DFT results

1. rhombohedral Zn3Hg2S4Se [#160]: PET-OMAD-S (machine-learned potential) (remark: without LO-TO splitting) highest Γ-point phonon frequency 330 1/cm
2. monoclinic GaAuMgSe3 [#8]: PET-MAD-S 1.6 (machine-learned potential) (remark: without LO-TO splitting) highest Γ-point phonon frequency 294 1/cm
3. Ca3PBr3 [Pm-3m]: r²SCAN (remark: without LO-TO splitting) highest Γ-point phonon frequency 227 1/cm
4. trigonal TiSiC2 [#156]: PET-MAD-S 1.6 (machine-learned potential) (remark: without LO-TO splitting) highest Γ-point phonon frequency 788 1/cm
5. monoclinic HfNa2Cl2Br4 [#12]: PET-OMAD-S (machine-learned potential) (remark: without LO-TO splitting) highest Γ-point phonon frequency 286 1/cm
6. Zn3Se2Te [Imm2]: r²SCAN (remark: without LO-TO splitting) highest Γ-point phonon frequency 216 1/cm
7. monoclinic ScRhBr6 [#5]: r²SCAN+D3(BJ) (remark: without LO-TO splitting) highest Γ-point phonon frequency 273 1/cm
8. tetragonal AgHfSc2 [#123]: r²SCAN (remark: without LO-TO splitting) highest Γ-point phonon frequency 186 1/cm
9. RbAsS2 [Cc]: SevenNet-0 (machine-learned potential) (remark: without LO-TO splitting) highest Γ-point phonon frequency 376 1/cm
10. orthorhombic Zr3Hf [#25]: GGA-PBEsol (remark: without LO-TO splitting) highest Γ-point phonon frequency 185 1/cm
11. orthorhombic ZnAu2SiS4 [#31], biaxially strained by -3.6% in the (001) plane: GGA-PBEsol (remark: without LO-TO splitting) highest Γ-point phonon frequency 526 1/cm
12. monoclinic SnBrI3 [#4]: LDA (remark: without LO-TO splitting) highest Γ-point phonon frequency 244 1/cm